Simulation summary

r2SCAN+D3(BJ) run on LaYBi in P4/nmm finished: density of states within about 0.4 eV of the Fermi energy = 0.884 states/eV per atom
r2SCAN+rVV10 run on Pd5Ni3 in P4/mmm, Co substituting for Ni (site 2 of 2), 8.33% Co-doped finished: density of states within about 0.4 eV of the Fermi energy = 0.974 states/eV per atom, spin polarization near EF = -64.50 %, total spin magnetic moment of the cell = 18.5 μ_B, maximum local spin moment = 2.298 μ_B
PBEsol run on L12 CrPt3 in Pm-3m, Zn substituting for Pt, 1 in every 24 substituted finished: density of states within about 0.4 eV of the Fermi energy = 0.978 states/eV per atom, spin polarization near EF = 65.80 %, total spin magnetic moment of the cell = 21.74 μ_B, maximum local spin moment = 2.796 μ_B
r2SCAN run on V4GaC3 in P63/mmc, B substituting for C (site 1 of 2), 5.56% B-doped finished: density of states within about 0.4 eV of the Fermi energy = 0.406 states/eV per atom
MGGAC run on Ti6IrGe2 in P-62m finished: density of states within about 0.4 eV of the Fermi energy = 0.935 states/eV per atom
vdW-DF-C09 run on MgLa9Sn2 in P4/mmm (remark: doubtful: the average over energy may be far from the value at the Fermi level itself, and can even change the other way) finished: density of states within about 0.4 eV of the Fermi energy = 1.266 states/eV per atom
r2SCAN run on AgCu2Al4 in I4mm, Zn substituting for Cu (next to 8 Al and 4 Cu), 1 in every 10 substituted finished: density of states within about 0.4 eV of the Fermi energy = 0.327 states/eV per atom
LDA run on HfZrCGe in P-6m2, W substituting for Zr, 1 in every 8 substituted finished: density of states within about 0.4 eV of the Fermi energy = 0.397 states/eV per atom
HSE06 run on Ca6LaTe8 in I4/mmm finished: density of states within about 0.4 eV of the Fermi energy = 0.348 states/eV per atom
MS-B86bl run on MoSn2 in I4/mcm, neutral H interstitial defect, periodic cell with 24 atoms finished: density of states within about 0.4 eV of the Fermi energy = 0.438 states/eV per atom
r2SCAN run on Zr3Ti3Ge2P in P-62m, Nb substituting for Ti, 1 in 9 finished: density of states within about 0.4 eV of the Fermi energy = 0.447 states/eV per atom
PBEsol run on Ti2IrGe2 in C2/m, As substituting for Ge (4-fold site), 1 in every 12 substituted finished: density of states within about 0.4 eV of the Fermi energy = 0.660 states/eV per atom
LDA run on MgScGa in P31m, Cd substituting for Ga (next to 6 Mg and 3 Sc), 1 in every 9 substituted finished: density of states within about 0.4 eV of the Fermi energy = 0.411 states/eV per atom
optPBE-vdW run on Ti10AuSb5 in C2, neutral Sb vacancy defect (next to 10 Ti), periodic cell with 32 atoms finished: density of states within about 0.4 eV of the Fermi energy = 1.109 states/eV per atom
SOGGA run on MgZr6N in P-1, Hf substituting for Zr (14-fold site), 1 in every 18 substituted finished: density of states within about 0.4 eV of the Fermi energy = 0.978 states/eV per atom
PBEsol run on Nb4VMo3Cr16 in P-43m finished: density of states within about 0.4 eV of the Fermi energy = 1.272 states/eV per atom, alloy formation enthalpy from the F-43m parent compounds NbVCr4 and NbMoCr4 = 0.382 meV atom⁻¹
optB88-vdW run on HfTaNb4N6 in P-6m2, Bi substituting for Nb (site 1 of 2), 25% Bi finished: density of states within about 0.4 eV of the Fermi energy = 0.273 states/eV per atom
HSE06 run on TiCu2Al in Fm-3m, Re substituting for Cu, 1 in every 16 substituted finished: density of states within about 0.4 eV of the Fermi energy = 0.313 states/eV per atom
PBEsol run on Sn3Si4C3 in P1, neutral Si vacancy defect (site 3 of 4), periodic cell with 30 atoms (remark: doubtful: a label or description may not fit the structure that was computed) finished: density of states within about 0.4 eV of the Fermi energy = 0.214 states/eV per atom
HSE06 run on Ta3MoSi2 in Fmm2, neutral H interstitial defect, periodic cell with 36 atoms finished: density of states within about 0.4 eV of the Fermi energy = 0.502 states/eV per atom
PBEsol run on ordered Ga0.5Al0.5Sb in C222, Te substituting for Sb, 10% Te-doped finished: density of states within about 0.4 eV of the Fermi energy = 0.388 states/eV per atom
PBEsol run on Al2W5 in R-3m finished: density of states within about 0.4 eV of the Fermi energy = 0.725 states/eV per atom
OFR2 run on La2Au4GaSi3 in C222, In substituting for Si (4-fold site), 1 in every 9 substituted finished: density of states within about 0.4 eV of the Fermi energy = 0.352 states/eV per atom
r2SCAN run on AgIn4SbSe8 in R3m, neutral Sb-on-In antisite (4-fold site), 28-atom cell finished: density of states within about 0.4 eV of the Fermi energy = 0.042 states/eV per atom